## the gas-phase protolysis TiCl3I + HI → TiCl2I2 + HCl
transition-state theory with Eckart tunneling on PBE0-D3(BJ)//ωB97X-D3(BJ) results
remark: the same calculation in ωB97M-V missed its lab check on rates
log₁₀ of the second-order rate constant (cm³ molecule⁻¹ s⁻¹) in the infinite-pressure limit at 100 °C: -20.4
log₁₀ of the second-order rate constant (cm³ molecule⁻¹ s⁻¹) in the infinite-pressure limit at 200 °C: -18.9
log₁₀ of the second-order rate constant (cm³ molecule⁻¹ s⁻¹) in the infinite-pressure limit at 300 °C: -17.8
log₁₀ of the second-order rate constant (cm³ molecule⁻¹ s⁻¹) in the infinite-pressure limit at 400 °C: -17.0

## gas-phase reaction MoH2Cp2 + cyclo[CH2SiH2CH2SiH2] → MoH(CH2SiH2CH2SiH3)Cp2, second reactant: a molecular model of a carbosilane ring of two Si; surface modeled: a low-k organosilicate
transition-state theory with Eckart tunneling on r2SCAN-D4//ωB97X-D3(BJ) results
remark: not checked against measurements
log₁₀ of the second-order rate constant (cm³ molecule⁻¹ s⁻¹) in the infinite-pressure limit at 100 °C: -47.3
log₁₀ of the second-order rate constant (cm³ molecule⁻¹ s⁻¹) in the infinite-pressure limit at 200 °C: -40.3
log₁₀ of the second-order rate constant (cm³ molecule⁻¹ s⁻¹) in the infinite-pressure limit at 300 °C: -35.8
log₁₀ of the second-order rate constant (cm³ molecule⁻¹ s⁻¹) in the infinite-pressure limit at 400 °C: -32.6

## gas-phase conversion of GeH4 to GeH3Br via protonolysis by HBr with release of H2
transition-state theory with Eckart tunneling on ωB97M-V//ωB97X-D3(BJ) results
remark: this method missed its lab check on rates
log₁₀ of the second-order rate constant (cm³ molecule⁻¹ s⁻¹) in the infinite-pressure limit at 100 °C: -34.7
log₁₀ of the second-order rate constant (cm³ molecule⁻¹ s⁻¹) in the infinite-pressure limit at 200 °C: -29.8
log₁₀ of the second-order rate constant (cm³ molecule⁻¹ s⁻¹) in the infinite-pressure limit at 300 °C: -26.6
log₁₀ of the second-order rate constant (cm³ molecule⁻¹ s⁻¹) in the infinite-pressure limit at 400 °C: -24.3

## bimolecular gas-phase addition step HBr + RuOF4 → Ru(OH)BrF4
transition-state theory with Eckart tunneling on PBE0-D3(BJ)//ωB97X-D3(BJ) results
remark: not checked against measurements; spin-contaminated; part of the path wasn't followed, so the barrier may be higher; needs a change of spin, so may be far slower; another path, which needs no crossing of spins, may set the rate; a far lower saddle may exist; may be far slower at low pressure
log10 k_HPL (triplet pathway, T = 100 °C, k in cm³/molecule/s): -25.2
log10 k_HPL (triplet pathway, T = 200 °C, k in cm³/molecule/s): -22.5
log10 k_HPL (triplet pathway, T = 300 °C, k in cm³/molecule/s): -20.6
log10 k_HPL (triplet pathway, T = 400 °C, k in cm³/molecule/s): -19.2

## the gas-phase abstraction Cu(P(CH3)3)(acac) + NH2 → Cu(CH3C(O)CHC(CH2)O)(P(CH3)3) + NH3, acac: acetylacetonate
transition-state theory with Eckart tunneling on PW6B95-D3(BJ)//ωB97X-D3(BJ) results
remark: not checked against measurements
log₁₀ of the second-order rate constant (cm³ molecule⁻¹ s⁻¹) in the infinite-pressure limit at 100 °C: -15.4
log₁₀ of the second-order rate constant (cm³ molecule⁻¹ s⁻¹) in the infinite-pressure limit at 200 °C: -15.0
log₁₀ of the second-order rate constant (cm³ molecule⁻¹ s⁻¹) in the infinite-pressure limit at 300 °C: -14.7
log₁₀ of the second-order rate constant (cm³ molecule⁻¹ s⁻¹) in the infinite-pressure limit at 400 °C: -14.5

## gas-phase conversion of Pt(CH3)Cl(CO)2 to PtCl2(CO)2 via protonolysis by HCl with release of CH4
transition-state theory with Eckart tunneling on CCSD(T)//ωB97X-D3(BJ) results
remark: the same calculation in ωB97M-V missed its lab check on rates; its basis overbinds saddles with such heavy atoms, so the barrier is probably too low
log₁₀ of the second-order rate constant (cm³ molecule⁻¹ s⁻¹) in the infinite-pressure limit at 100 °C: -32.2
log₁₀ of the second-order rate constant (cm³ molecule⁻¹ s⁻¹) in the infinite-pressure limit at 200 °C: -28.2
log₁₀ of the second-order rate constant (cm³ molecule⁻¹ s⁻¹) in the infinite-pressure limit at 300 °C: -25.6
log₁₀ of the second-order rate constant (cm³ molecule⁻¹ s⁻¹) in the infinite-pressure limit at 400 °C: -23.7

## gas-phase reaction NiCl2 + HN(CH3)2 → Ni(N(CH3)2)Cl + HCl
transition-state theory with Eckart tunneling on r2SCAN-D4//ωB97X-D3(BJ) results
remark: the same calculation in ωB97M-V missed its lab check on rates; the pair may be trapped as a complex
log₁₀ of the second-order rate constant (cm³ molecule⁻¹ s⁻¹) in the infinite-pressure limit at 100 °C: -17.8
log₁₀ of the second-order rate constant (cm³ molecule⁻¹ s⁻¹) in the infinite-pressure limit at 200 °C: -16.8
log₁₀ of the second-order rate constant (cm³ molecule⁻¹ s⁻¹) in the infinite-pressure limit at 300 °C: -16.1
log₁₀ of the second-order rate constant (cm³ molecule⁻¹ s⁻¹) in the infinite-pressure limit at 400 °C: -15.6

## vapor-phase ligand metathesis of RuOF4 with Zn(C2H5)2 giving RuO(C2H5)F3 and Zn(C2H5)F
transition-state theory with Eckart tunneling on PW6B95-D3(BJ)//ωB97X-D3(BJ) (ωB97X-V for some structures) results
remark: not checked against measurements; a lower saddle may exist; overstated, as the saddle lies below the reactants
log₁₀ of the second-order rate constant (cm³ molecule⁻¹ s⁻¹) in the infinite-pressure limit at 100 °C: -12.0
log₁₀ of the second-order rate constant (cm³ molecule⁻¹ s⁻¹) in the infinite-pressure limit at 200 °C: -12.7
log₁₀ of the second-order rate constant (cm³ molecule⁻¹ s⁻¹) in the infinite-pressure limit at 300 °C: -13.0
log₁₀ of the second-order rate constant (cm³ molecule⁻¹ s⁻¹) in the infinite-pressure limit at 400 °C: -13.3

## gas-phase ligand exchange Sb(N(CH3)2)3 + Si2H6 → SbH(N(CH3)2)2 + CH3N(CH3)SiH2SiH3
transition-state theory with Eckart tunneling on PW6B95-D3(BJ)//ωB97X-D3(BJ) results
remark: not checked against measurements
log₁₀ of the second-order rate constant (cm³ molecule⁻¹ s⁻¹) in the infinite-pressure limit at 100 °C: -22.6
log₁₀ of the second-order rate constant (cm³ molecule⁻¹ s⁻¹) in the infinite-pressure limit at 200 °C: -21.1
log₁₀ of the second-order rate constant (cm³ molecule⁻¹ s⁻¹) in the infinite-pressure limit at 300 °C: -20.1
log₁₀ of the second-order rate constant (cm³ molecule⁻¹ s⁻¹) in the infinite-pressure limit at 400 °C: -19.3

## the gas-phase protolysis Al(CH3)2Cl + CH3CH2OH → Al(CH3CH2O)(CH3)Cl + CH4
transition-state theory with Eckart tunneling on r2SCAN-D4//ωB97X-D3(BJ) results
remark: the same calculation in ωB97M-V missed its lab check on rates; overstated, as the saddle lies below the reactants
log₁₀ of the second-order rate constant (cm³ molecule⁻¹ s⁻¹) in the infinite-pressure limit at 100 °C: -9.8
log₁₀ of the second-order rate constant (cm³ molecule⁻¹ s⁻¹) in the infinite-pressure limit at 200 °C: -10.8
log₁₀ of the second-order rate constant (cm³ molecule⁻¹ s⁻¹) in the infinite-pressure limit at 300 °C: -11.5
log₁₀ of the second-order rate constant (cm³ molecule⁻¹ s⁻¹) in the infinite-pressure limit at 400 °C: -11.9

## gas-phase protolysis Ru(MeCp)2 + HCl → Ru(MeCp)Cl + MeCpH, MeCpH: 1-methylcyclopentadiene
transition-state theory with Eckart tunneling on PBE0-D3(BJ)//ωB97X-D3(BJ) results
remark: the same calculation in ωB97M-V missed its lab check on rates
log₁₀ of the second-order rate constant (cm³ molecule⁻¹ s⁻¹) in the infinite-pressure limit at 100 °C: -32.4
log₁₀ of the second-order rate constant (cm³ molecule⁻¹ s⁻¹) in the infinite-pressure limit at 200 °C: -27.7
log₁₀ of the second-order rate constant (cm³ molecule⁻¹ s⁻¹) in the infinite-pressure limit at 300 °C: -25.1
log₁₀ of the second-order rate constant (cm³ molecule⁻¹ s⁻¹) in the infinite-pressure limit at 400 °C: -23.2

## the gas-phase addition W((CH3)3CN)2(N(CH3)2)2 + NH3 → W((CH3)3CNH)((CH3)3CN)(N(CH3)2)2(NH2)
transition-state theory with Eckart tunneling on PBE0-D3(BJ)//ωB97X-D3(BJ) results
remark: not checked against measurements; may be far slower at low pressure
log₁₀ of the second-order rate constant (cm³ molecule⁻¹ s⁻¹) in the infinite-pressure limit at 100 °C: -26.0
log₁₀ of the second-order rate constant (cm³ molecule⁻¹ s⁻¹) in the infinite-pressure limit at 200 °C: -23.7
log₁₀ of the second-order rate constant (cm³ molecule⁻¹ s⁻¹) in the infinite-pressure limit at 300 °C: -22.1
log₁₀ of the second-order rate constant (cm³ molecule⁻¹ s⁻¹) in the infinite-pressure limit at 400 °C: -20.9

## gas-phase addition Mo((CH3)3CN)2Cl2 + H2O → Mo((CH3)3CNH)((CH3)3CN)(OH)Cl2
transition-state theory with Eckart tunneling on PW6B95-D3(BJ)//ωB97X-D3(BJ) results
remark: not checked against measurements; may be far slower at low pressure
log₁₀ of the second-order rate constant (cm³ molecule⁻¹ s⁻¹) in the infinite-pressure limit at 100 °C: -21.0
log₁₀ of the second-order rate constant (cm³ molecule⁻¹ s⁻¹) in the infinite-pressure limit at 200 °C: -19.7
log₁₀ of the second-order rate constant (cm³ molecule⁻¹ s⁻¹) in the infinite-pressure limit at 300 °C: -18.7
log₁₀ of the second-order rate constant (cm³ molecule⁻¹ s⁻¹) in the infinite-pressure limit at 400 °C: -18.0

## vapor-phase ligand metathesis of B(CH3)3 with SiCl(CH3)3 giving BCl(CH3)2 and Si(CH3)4
transition-state theory with Eckart tunneling on PBE0-D3(BJ)//ωB97X-D3(BJ) results
remark: not checked against measurements
log₁₀ of the second-order rate constant (cm³ molecule⁻¹ s⁻¹) in the infinite-pressure limit at 100 °C: -40.6
log₁₀ of the second-order rate constant (cm³ molecule⁻¹ s⁻¹) in the infinite-pressure limit at 200 °C: -35.3
log₁₀ of the second-order rate constant (cm³ molecule⁻¹ s⁻¹) in the infinite-pressure limit at 300 °C: -31.8
log₁₀ of the second-order rate constant (cm³ molecule⁻¹ s⁻¹) in the infinite-pressure limit at 400 °C: -29.3

## gas-phase oxidative addition Ir(C2H4)(acac) + CH3OH → IrH(C2H4)(CH3O)(acac), acac = pentane-2,4-dionate, acac: acetylacetonate
transition-state theory with Eckart tunneling on r2SCAN-D4//ωB97X-D3(BJ) results
remark: the same calculation in ωB97M-V missed its lab check on rates; overstated, as the saddle lies below the reactants; may be far slower at low pressure
log₁₀ of the second-order rate constant (cm³ molecule⁻¹ s⁻¹) in the infinite-pressure limit at 100 °C: -9.4
log₁₀ of the second-order rate constant (cm³ molecule⁻¹ s⁻¹) in the infinite-pressure limit at 200 °C: -9.3
log₁₀ of the second-order rate constant (cm³ molecule⁻¹ s⁻¹) in the infinite-pressure limit at 300 °C: -9.3
log₁₀ of the second-order rate constant (cm³ molecule⁻¹ s⁻¹) in the infinite-pressure limit at 400 °C: -9.5

## vapor-phase ligand metathesis of BH2Br with SiH4 giving BH3 and SiH3Br
transition-state theory with Eckart tunneling on ωB97M-V//ωB97X-D3(BJ) results
remark: not checked against measurements
log₁₀ of the second-order rate constant (cm³ molecule⁻¹ s⁻¹) in the infinite-pressure limit at 100 °C: -20.1
log₁₀ of the second-order rate constant (cm³ molecule⁻¹ s⁻¹) in the infinite-pressure limit at 200 °C: -18.6
log₁₀ of the second-order rate constant (cm³ molecule⁻¹ s⁻¹) in the infinite-pressure limit at 300 °C: -17.5
log₁₀ of the second-order rate constant (cm³ molecule⁻¹ s⁻¹) in the infinite-pressure limit at 400 °C: -16.7

## gas-phase addition WO2Cl2 + SiCl(CH3)3 → WO(Si(CH3)3(O))Cl3
transition-state theory with Eckart tunneling on r2SCAN-D4//ωB97X-D3(BJ) results
remark: not checked against measurements; may be far slower at low pressure
log₁₀ of the second-order rate constant (cm³ molecule⁻¹ s⁻¹) in the infinite-pressure limit at 100 °C: -24.1
log₁₀ of the second-order rate constant (cm³ molecule⁻¹ s⁻¹) in the infinite-pressure limit at 200 °C: -22.4
log₁₀ of the second-order rate constant (cm³ molecule⁻¹ s⁻¹) in the infinite-pressure limit at 300 °C: -21.2
log₁₀ of the second-order rate constant (cm³ molecule⁻¹ s⁻¹) in the infinite-pressure limit at 400 °C: -20.3

## gas-phase abstraction Rh(EtCp)(CO)2 + O → Rh(cyclo[C(CH2CH2)CHCHCHCH])(CO)2 + OH
transition-state theory with Eckart tunneling on r2SCAN-D4//ωB97X-D3(BJ) results
remark: not checked against measurements; overstated, as the saddle lies below the reactants
log₁₀ of the second-order rate constant (cm³ molecule⁻¹ s⁻¹) in the infinite-pressure limit at 100 °C: -9.2
log₁₀ of the second-order rate constant (cm³ molecule⁻¹ s⁻¹) in the infinite-pressure limit at 200 °C: -9.2
log₁₀ of the second-order rate constant (cm³ molecule⁻¹ s⁻¹) in the infinite-pressure limit at 300 °C: -9.2
log₁₀ of the second-order rate constant (cm³ molecule⁻¹ s⁻¹) in the infinite-pressure limit at 400 °C: -9.1

## gas-phase conversion of SiH2I2 to SiHI2NHN(CH3)2 via protonolysis by (CH3)2NNH2 with release of H2
transition-state theory with Eckart tunneling on PW6B95-D3(BJ)//ωB97X-D3(BJ) results
remark: the same calculation in ωB97M-V missed its lab check on rates
log₁₀ of the second-order rate constant (cm³ molecule⁻¹ s⁻¹) in the infinite-pressure limit at 100 °C: -33.8
log₁₀ of the second-order rate constant (cm³ molecule⁻¹ s⁻¹) in the infinite-pressure limit at 200 °C: -30.2
log₁₀ of the second-order rate constant (cm³ molecule⁻¹ s⁻¹) in the infinite-pressure limit at 300 °C: -27.7
log₁₀ of the second-order rate constant (cm³ molecule⁻¹ s⁻¹) in the infinite-pressure limit at 400 °C: -25.9

## gas-phase conversion of MoHCl3 to MoH2Cl2 via protonolysis by H2 with release of HCl
transition-state theory with Eckart tunneling on r2SCAN-D4//ωB97X-D3(BJ) results
remark: the same calculation in ωB97M-V missed its lab check on rates
log₁₀ of the second-order rate constant (cm³ molecule⁻¹ s⁻¹) in the infinite-pressure limit at 100 °C: -28.8
log₁₀ of the second-order rate constant (cm³ molecule⁻¹ s⁻¹) in the infinite-pressure limit at 200 °C: -25.1
log₁₀ of the second-order rate constant (cm³ molecule⁻¹ s⁻¹) in the infinite-pressure limit at 300 °C: -22.7
log₁₀ of the second-order rate constant (cm³ molecule⁻¹ s⁻¹) in the infinite-pressure limit at 400 °C: -20.9

## vapor-phase ligand metathesis of Ti(CH3)Cl3 with SiH2Cl2 giving TiH(CH3)Cl2 and SiHCl3
transition-state theory with Eckart tunneling on ωB97M-V//ωB97X-D3(BJ) results
remark: not checked against measurements
log₁₀ of the second-order rate constant (cm³ molecule⁻¹ s⁻¹) in the infinite-pressure limit at 100 °C: -30.5
log₁₀ of the second-order rate constant (cm³ molecule⁻¹ s⁻¹) in the infinite-pressure limit at 200 °C: -27.2
log₁₀ of the second-order rate constant (cm³ molecule⁻¹ s⁻¹) in the infinite-pressure limit at 300 °C: -25.1
log₁₀ of the second-order rate constant (cm³ molecule⁻¹ s⁻¹) in the infinite-pressure limit at 400 °C: -23.5

## gas-phase oxidative addition Ru(acac)2(CO) + N2H4 → Ru(acac)2(NH2)2(CO), acac: acetylacetonate
transition-state theory with Eckart tunneling on ωB97M-V//ωB97X-D3(BJ) results
remark: this method missed its lab check on rates; spin-contaminated; may be far slower at low pressure; the pair may be trapped as a complex
log₁₀ of the second-order rate constant (cm³ molecule⁻¹ s⁻¹) in the infinite-pressure limit at 100 °C: -32.0
log₁₀ of the second-order rate constant (cm³ molecule⁻¹ s⁻¹) in the infinite-pressure limit at 200 °C: -28.3
log₁₀ of the second-order rate constant (cm³ molecule⁻¹ s⁻¹) in the infinite-pressure limit at 300 °C: -25.8
log₁₀ of the second-order rate constant (cm³ molecule⁻¹ s⁻¹) in the infinite-pressure limit at 400 °C: -24.0

## gas-phase conversion of TiCl4 to TiBrCl3 via protonolysis by HBr with release of HCl
transition-state theory with Eckart tunneling on ωB97M-V//ωB97X-D3(BJ) results
remark: this method missed its lab check on rates
log₁₀ of the second-order rate constant (cm³ molecule⁻¹ s⁻¹) in the infinite-pressure limit at 100 °C: -21.4
log₁₀ of the second-order rate constant (cm³ molecule⁻¹ s⁻¹) in the infinite-pressure limit at 200 °C: -19.5
log₁₀ of the second-order rate constant (cm³ molecule⁻¹ s⁻¹) in the infinite-pressure limit at 300 °C: -18.2
log₁₀ of the second-order rate constant (cm³ molecule⁻¹ s⁻¹) in the infinite-pressure limit at 400 °C: -17.2

## gas-phase insertion MoCp2Cl2 + SiH2 → Mo(SiH2Cl)Cp2Cl
transition-state theory with Eckart tunneling on ωB97M-V//ωB97X-D3(BJ) results
remark: this method missed its lab check on rates; spin-contaminated; overstated, as the saddle lies below the reactants; may be far slower at low pressure
log₁₀ of the second-order rate constant (cm³ molecule⁻¹ s⁻¹) in the infinite-pressure limit at 100 °C: -11.8
log₁₀ of the second-order rate constant (cm³ molecule⁻¹ s⁻¹) in the infinite-pressure limit at 200 °C: -12.4
log₁₀ of the second-order rate constant (cm³ molecule⁻¹ s⁻¹) in the infinite-pressure limit at 300 °C: -12.8
log₁₀ of the second-order rate constant (cm³ molecule⁻¹ s⁻¹) in the infinite-pressure limit at 400 °C: -13.0

## gas-phase abstraction Ru(MeCp)2 + H → Ru(cyclo[C(CH2)CHCHCHCH])(MeCp) + H2
transition-state theory with Eckart tunneling on PW6B95-D3(BJ)//ωB97X-D3(BJ) results
remark: not checked against measurements
log₁₀ of the second-order rate constant (cm³ molecule⁻¹ s⁻¹) in the infinite-pressure limit at 100 °C: -13.1
log₁₀ of the second-order rate constant (cm³ molecule⁻¹ s⁻¹) in the infinite-pressure limit at 200 °C: -12.5
log₁₀ of the second-order rate constant (cm³ molecule⁻¹ s⁻¹) in the infinite-pressure limit at 300 °C: -12.1
log₁₀ of the second-order rate constant (cm³ molecule⁻¹ s⁻¹) in the infinite-pressure limit at 400 °C: -11.7

## gas-phase protolysis Ir(acac)(CO)2 + (CH3)2NNH2 → Ir(CH3N(CH3)NH)(CO)2 + Hacac, Hacac: acetylacetone (enol), acac: acetylacetonate
transition-state theory with Eckart tunneling on PW6B95-D3(BJ)//ωB97X-D3(BJ) results
remark: the same calculation in ωB97M-V missed its lab check on rates
log₁₀ of the second-order rate constant (cm³ molecule⁻¹ s⁻¹) in the infinite-pressure limit at 100 °C: -25.0
log₁₀ of the second-order rate constant (cm³ molecule⁻¹ s⁻¹) in the infinite-pressure limit at 200 °C: -23.0
log₁₀ of the second-order rate constant (cm³ molecule⁻¹ s⁻¹) in the infinite-pressure limit at 300 °C: -21.8
log₁₀ of the second-order rate constant (cm³ molecule⁻¹ s⁻¹) in the infinite-pressure limit at 400 °C: -20.8

## gas-phase silylation Ru(Me-amd)2(CO)2 + SiH2Cl2 → Ru(Me-amd)(SiHCl2)(CO)2 + HMe-amd, HMe-amd: N,N'-dimethylacetamidine, Me-amd: N,N'-dimethylacetamidinate
transition-state theory with Eckart tunneling on PBE0-D3(BJ)//ωB97X-D3(BJ) results
remark: not checked against measurements; part of the path wasn't followed, so the barrier may be higher
log₁₀ of the second-order rate constant (cm³ molecule⁻¹ s⁻¹) in the infinite-pressure limit at 100 °C: -22.6
log₁₀ of the second-order rate constant (cm³ molecule⁻¹ s⁻¹) in the infinite-pressure limit at 200 °C: -21.3
log₁₀ of the second-order rate constant (cm³ molecule⁻¹ s⁻¹) in the infinite-pressure limit at 300 °C: -20.4
log₁₀ of the second-order rate constant (cm³ molecule⁻¹ s⁻¹) in the infinite-pressure limit at 400 °C: -19.8

## CuCl + GeH4 → CuH(GeH3)Cl (gas phase, oxidative addition)
transition-state theory with Eckart tunneling on PBE0-D3(BJ)//ωB97X-D3(BJ) results
remark: the same calculation in ωB97M-V missed its lab check on rates; needs a change of spin, so may be far slower; may be far slower at low pressure; a path in another spin may be far faster
log10 k_HPL (triplet pathway, T = 100 °C, k in cm³/molecule/s): -41.7
log10 k_HPL (triplet pathway, T = 200 °C, k in cm³/molecule/s): -35.1
log10 k_HPL (triplet pathway, T = 300 °C, k in cm³/molecule/s): -30.8
log10 k_HPL (triplet pathway, T = 400 °C, k in cm³/molecule/s): -27.7

## gas-phase conversion of SiHI2OH to SiI2(OH)2 via protonolysis by H2O with release of H2
transition-state theory with Eckart tunneling on PW6B95-D3(BJ)//ωB97X-D3(BJ) results
remark: the same calculation in ωB97M-V missed its lab check on rates
log₁₀ of the second-order rate constant (cm³ molecule⁻¹ s⁻¹) in the infinite-pressure limit at 100 °C: -31.7
log₁₀ of the second-order rate constant (cm³ molecule⁻¹ s⁻¹) in the infinite-pressure limit at 200 °C: -28.0
log₁₀ of the second-order rate constant (cm³ molecule⁻¹ s⁻¹) in the infinite-pressure limit at 300 °C: -25.6
log₁₀ of the second-order rate constant (cm³ molecule⁻¹ s⁻¹) in the infinite-pressure limit at 400 °C: -23.8

## gas-phase protolysis PtH(CH3)2Cp + H2 → PtH2(CH3)Cp + CH4
transition-state theory with Eckart tunneling on PBE0-D3(BJ)//ωB97X-D3(BJ) results
remark: the same calculation in ωB97M-V missed its lab check on rates; part of the path wasn't followed, so the barrier may be higher
log₁₀ of the second-order rate constant (cm³ molecule⁻¹ s⁻¹) in the infinite-pressure limit at 100 °C: -36.5
log₁₀ of the second-order rate constant (cm³ molecule⁻¹ s⁻¹) in the infinite-pressure limit at 200 °C: -31.4
log₁₀ of the second-order rate constant (cm³ molecule⁻¹ s⁻¹) in the infinite-pressure limit at 300 °C: -28.0
log₁₀ of the second-order rate constant (cm³ molecule⁻¹ s⁻¹) in the infinite-pressure limit at 400 °C: -25.6

## gas-phase conversion of Si(OCH3)3(OH) to Si(OCH3)2(OH)2 via protonolysis by H2O with release of CH3OH
transition-state theory with Eckart tunneling on CCSD(T)//ωB97X-D3(BJ) results
remark: the same calculation in ωB97M-V missed its lab check on rates
log₁₀ of the second-order rate constant (cm³ molecule⁻¹ s⁻¹) in the infinite-pressure limit at 100 °C: -27.6
log₁₀ of the second-order rate constant (cm³ molecule⁻¹ s⁻¹) in the infinite-pressure limit at 200 °C: -24.9
log₁₀ of the second-order rate constant (cm³ molecule⁻¹ s⁻¹) in the infinite-pressure limit at 300 °C: -23.1
log₁₀ of the second-order rate constant (cm³ molecule⁻¹ s⁻¹) in the infinite-pressure limit at 400 °C: -21.8

## Pt(CH2CHCH2)2 + HBr → PtH(CH2CHCH2)2Br (gas phase, oxidative addition)
transition-state theory with Eckart tunneling on PW6B95-D3(BJ)//ωB97X-D3(BJ) results
remark: the same calculation in ωB97M-V missed its lab check on rates; may be far slower at low pressure
log₁₀ of the second-order rate constant (cm³ molecule⁻¹ s⁻¹) in the infinite-pressure limit at 100 °C: -21.1
log₁₀ of the second-order rate constant (cm³ molecule⁻¹ s⁻¹) in the infinite-pressure limit at 200 °C: -19.4
log₁₀ of the second-order rate constant (cm³ molecule⁻¹ s⁻¹) in the infinite-pressure limit at 300 °C: -18.2
log₁₀ of the second-order rate constant (cm³ molecule⁻¹ s⁻¹) in the infinite-pressure limit at 400 °C: -17.4